First-principles data

Formula; System; Functional; Remark; Result
amorphous oxide with a metal composition of In:Ga:Zn = 4:1:1; Zn atom (bonded to 4 O at 1.97 to 2.02 Å), melt-quench model no. 5, without defects; LAK on r²SCAN geometries; "such values missed their lab check; a learned potential made the glass"; C_Q(⁶⁷Zn) 9.0 MHz
amorphous oxide with a metal composition of In:Ga:Zn = 2:1:2; "Zn atom (bonded to 4 O; 3.35 Å from the defect) at an O vacancy holding two H (charge 0; as two H on metals; the missing O was bonded to 2 In and 1 Zn; nearest metals Zn at 2.0 Å, In at 2.1 Å, Zn at 2.9 Å, In at 3.1 Å and Zn at 3.4 Å)"; HSE06 on r²SCAN geometries; "such values missed their lab check; a learned potential made the glass; includes a lasting rearrangement of the glass; the sign means little, as η is near 1"; C_Q(⁶⁷Zn) -15.8 MHz
amorphous Ga-Zn oxide (Ga:Zn = 1:5); "Zn atom (bonded to 5 O; 3.72 Å from the defect) at an O vacancy (charge 0; the missing O was bonded to 1 Ga and 3 Zn; nearest metals Zn at 1.5 Å, Zn at 1.6 Å, Zn at 1.6 Å, Ga at 2.6 Å and Zn at 3.2 Å)"; r²SCAN; "such values missed their lab check; a learned potential made the glass"; "C_Q(⁶⁷Zn) -9.0 MHz; quadrupole asymmetry parameter η 0.83"
amorphous In-Ga-Zn oxide (In:Ga:Zn = 1:2:1); Zn atom (bonded to 4 O at 1.88 to 2.17 Å), defect-free, quenched sample 7; r²SCAN with semicore states; "such values missed their lab check; a learned potential made the glass"; C_Q(⁶⁷Zn) -38.0 MHz
gallium zinc oxide (amorphous, 1 Ga per 1 Zn); "Zn atom (bonded to 4 O; 3.80 Å from the defect) at an O vacancy (charge +2; the missing O was bonded to 3 Ga; nearest metals Ga at 1.8 Å, Ga at 1.8 Å, Ga at 2.3 Å, Zn at 3.3 Å and Zn at 3.4 Å)"; HSE06 on r²SCAN geometries; "such values missed their lab check; a learned potential made the glass; includes a lasting rearrangement of the glass"; C_Q(⁶⁷Zn) 12.9 MHz
indium zinc oxide (amorphous, 1 In per 5 Zn); Zn atom (bonded to 4 O at 1.94 to 2.21 Å), melt-quench model no. 4, without defects; LAK on r²SCAN geometries; "such values missed their lab check; a learned potential made the glass; the sign means little, as η is near 1"; C_Q(⁶⁷Zn) 14.2 MHz
indium zinc oxide (amorphous, 1 In per 1 Zn); Zn atom (bonded to 4 O at 1.92 to 2.01 Å), melt-quench model no. 6, without defects; LAK on r²SCAN geometries; "such values missed their lab check; a learned potential made the glass"; C_Q(⁶⁷Zn) 20.6 MHz
amorphous Ga-Zn oxide (Ga:Zn = 2:1); "Zn atom (bonded to 4 O; 2.88 Å from the defect) at an O vacancy (charge +2; the missing O was bonded to 2 Ga and 1 Zn; nearest metals Ga at 2.0 Å, Ga at 2.4 Å, Zn at 2.9 Å, Ga at 3.0 Å and Zn at 3.7 Å)"; r²SCAN; "such values missed their lab check; a learned potential made the glass; includes a lasting rearrangement of the glass"; "C_Q(⁶⁷Zn) -16.6 MHz; quadrupole asymmetry parameter η 0.64"
amorphous oxide with a metal composition of In:Ga:Zn = 1:3:6; "Zn atom (bonded to 4 O; 3.59 Å from the defect) at an O vacancy holding one H (charge -1; as H on metal; the missing O was bonded to 1 Ga and 2 Zn; nearest metals Ga at 1.8 Å, Zn at 1.9 Å, Zn at 2.5 Å, Ga at 2.9 Å and Zn at 3.4 Å)"; r²SCAN; "such values missed their lab check; a learned potential made the glass; it may ionize in a larger cell; metals trap two of the electrons, and in HSE06 such forms are almost never as stable as charge +1"; "C_Q(⁶⁷Zn) -17.3 MHz; quadrupole asymmetry parameter η 0.72"
amorphous oxide with a metal composition of In:Ga:Zn = 2:1:1; "Zn atom (bonded to 4 O; 3.54 Å from the defect) at an O vacancy (charge 0; the missing O was bonded to 2 In, 1 Ga and 1 Zn; nearest metals Ga at 2.2 Å, Zn at 2.2 Å, In at 2.3 Å, In at 2.6 Å and In at 3.0 Å)"; LAK on r²SCAN geometries; "such values missed their lab check; a learned potential made the glass; includes a lasting rearrangement of the glass"; C_Q(⁶⁷Zn) 19.2 MHz
indium zinc oxide (amorphous, 1 In per 2 Zn); "Zn atom (bonded to 4 O; 3.24 Å from the defect) at an O vacancy holding two H (charge 0; as two H on metals; the missing O was bonded to 2 In and 2 Zn; nearest metals Zn at 1.9 Å, In at 2.4 Å, Zn at 2.6 Å, In at 2.8 Å and Zn at 3.0 Å)"; r²SCAN; "such values missed their lab check; a learned potential made the glass"; "C_Q(⁶⁷Zn) 23.3 MHz; quadrupole asymmetry parameter η 0.59"
amorphous Ga-Zn oxide (Ga:Zn = 1:2); "Zn atom (bonded to 4 O; 3.05 Å from the defect) at an O vacancy (charge 0; the missing O was bonded to 4 Zn; nearest metals Zn at 1.7 Å, Zn at 1.8 Å, Zn at 2.0 Å, Zn at 3.1 Å and Zn at 3.3 Å)"; r²SCAN; "such values missed their lab check; a learned potential made the glass"; "C_Q(⁶⁷Zn) 18.6 MHz; quadrupole asymmetry parameter η 0.48"
amorphous In-Zn oxide (In:Zn = 1:3); "Zn atom (bonded to 4 O; 3.39 Å from the defect) at an O vacancy (charge 0; the missing O was bonded to 4 Zn; nearest metals Zn at 1.2 Å, Zn at 1.5 Å, Zn at 2.6 Å, Zn at 3.0 Å and Zn at 3.0 Å)"; r²SCAN; "such values missed their lab check; a learned potential made the glass; it may ionize in a larger cell; includes a lasting rearrangement of the glass"; "C_Q(⁶⁷Zn) 14.6 MHz; quadrupole asymmetry parameter η 0.61"
amorphous oxide with a metal composition of In:Ga:Zn = 1:1:4; "Zn atom (neighbours O at 1.87, 1.89 and 1.94 Å; nearest metal Ga at 2.65 Å; 2.23 Å from the defect) at an O vacancy (charge +2; the missing O was bonded to 1 In and 2 Zn; nearest metals Zn at 1.9 Å, Zn at 2.2 Å, Zn at 2.6 Å, In at 3.0 Å and In at 3.4 Å)"; LAK on r²SCAN geometries; "such values missed their lab check; a learned potential made the glass"; "C_Q(⁶⁷Zn) 47.4 MHz; quadrupole asymmetry parameter η 0.56"
InGaZnO4 (amorphous, low density, 5.24 g/cm³); "Zn atom (bonded to 4 O; 2.49 Å from the defect) at interstitial H (charge -1; as a hydroxyl; nearest metals Zn at 2.5 Å, Zn at 2.6 Å, In at 2.8 Å, Ga at 2.9 Å and Zn at 3.1 Å)"; r²SCAN; "such values missed their lab check; a learned potential made the glass; the structure isn't a minimum in HSE06; metals trap two of the electrons, and in HSE06 such forms are almost never as stable as charge +1"; "C_Q(⁶⁷Zn) -23.3 MHz; quadrupole asymmetry parameter η 0.71"
amorphous In-Ga-Zn oxide (In:Ga:Zn = 2:1:3); "Zn atom (bonded to 4 O and 1 H; to 4 O without the defect; 2.08 Å from the defect) at interstitial H (charge -1; as H on metal; nearest metals Zn at 1.9 Å, In at 1.9 Å, Zn at 2.1 Å, Zn at 2.2 Å and In at 3.4 Å)"; HSE06 on r²SCAN geometries; "such values missed their lab check; a learned potential made the glass; usually not the lowest form at this charge; includes a lasting rearrangement of the glass"; C_Q(⁶⁷Zn) -27.3 MHz
amorphous oxide with a metal composition of In:Ga:Zn = 2:3:1; "Zn atom (bonded to 4 O; 3.46 Å from the defect) at an O vacancy (charge +2; the missing O was bonded to 1 In and 2 Ga; nearest metals Ga at 2.4 Å, In at 2.5 Å, Ga at 3.4 Å, In at 3.4 Å and Ga at 3.4 Å)"; LAK on r²SCAN geometries; "such values missed their lab check; a learned potential made the glass; includes a lasting rearrangement of the glass"; C_Q(⁶⁷Zn) -26.8 MHz
indium zinc oxide (amorphous, 5 In per 1 Zn); "Zn atom (bonded to 4 O; 3.81 Å from the defect) at an O vacancy (charge +2; the missing O was bonded to 4 In; nearest metals In at 2.4 Å, In at 2.4 Å, In at 2.5 Å, In at 2.6 Å and Zn at 3.7 Å)"; r²SCAN; "such values missed their lab check; a learned potential made the glass"; "C_Q(⁶⁷Zn) 20.1 MHz; quadrupole asymmetry parameter η 0.63"
amorphous oxide with a metal composition of In:Ga:Zn = 5:1:6; "Zn atom (bonded to 4 O; 3.94 Å from the defect) at an O vacancy holding one H (charge -1; as H on metal; the missing O was bonded to 4 In; nearest metals In at 1.5 Å, In at 2.1 Å, In at 2.2 Å, In at 2.5 Å and Zn at 3.7 Å)"; r²SCAN; "such values missed their lab check; a learned potential made the glass; it may ionize in a larger cell; metals trap two of the electrons, and in HSE06 such forms are almost never as stable as charge +1"; "C_Q(⁶⁷Zn) 24.5 MHz; quadrupole asymmetry parameter η 0.51"
amorphous oxide with a metal composition of In:Ga:Zn = 3:1:1; "Zn atom (bonded to 3 O; to 4 O without the defect; 2.57 Å from the defect) at an O vacancy holding one H (charge +1; as H on metal; the missing O was bonded to 3 In and 1 Zn; nearest metals In at 2.1 Å, In at 2.2 Å, Zn at 2.6 Å, In at 2.7 Å and Zn at 2.9 Å)"; r²SCAN; "such values missed their lab check; a learned potential made the glass"; "C_Q(⁶⁷Zn) 46.8 MHz; quadrupole asymmetry parameter η 0.17"
indium zinc oxide (amorphous, 2 In per 1 Zn); "Zn atom (bonded to 4 O; to 5 O without the defect; 3.34 Å from the defect) at interstitial H (charge -1; as H on metal; nearest metals Zn at 1.7 Å, In at 2.1 Å, In at 3.0 Å, Zn at 3.3 Å and In at 3.9 Å)"; LAK on r²SCAN geometries; "such values missed their lab check; a learned potential made the glass; usually not the lowest form at this charge"; C_Q(⁶⁷Zn) 27.7 MHz
amorphous oxide with a metal composition of In:Ga:Zn = 3:2:1; "Zn atom (bonded to 5 O; 3.50 Å from the defect) at interstitial H (charge -1; as H on metal; nearest metals Ga at 1.7 Å, Zn at 1.7 Å, Ga at 2.4 Å, In at 2.9 Å and In at 2.9 Å)"; r²SCAN; "such values missed their lab check; a learned potential made the glass; usually not the lowest form at this charge"; "C_Q(⁶⁷Zn) 4.5 MHz; quadrupole asymmetry parameter η 0.53"
amorphous oxide with a metal composition of In:Ga:Zn = 1:4:1; "Zn atom (bonded to 5 O; 3.44 Å from the defect) at an O vacancy holding one H (charge +1; as H on metal; the missing O was bonded to 2 Ga and 1 Zn; nearest metals Ga at 1.9 Å, Ga at 1.9 Å, Zn at 2.3 Å, Zn at 3.6 Å and Zn at 3.7 Å)"; LAK on r²SCAN geometries; "such values missed their lab check; a learned potential made the glass"; C_Q(⁶⁷Zn) 24.7 MHz
amorphous In-Ga-Zn oxide (In:Ga:Zn = 10:1:1); Zn atom (bonded to 4 O at 1.91 to 2.05 Å), defect-free, quenched sample 6; LAK on r²SCAN geometries; "such values missed their lab check; a learned potential made the glass"; C_Q(⁶⁷Zn) 25.4 MHz